{"compound": "Ti5Te2Se2", "space_group": "No. 12", "system": "-2.4% biaxial strain in the (100) plane", "method": "PBEsol", "average volume per atom [Å³ per atom]": 18}
{"compound": "MoW2Nb2", "space_group": "No. 12", "system": "-3% biaxial strain in the (001) plane", "method": "LDA", "average volume per atom [Å³ per atom]": 16}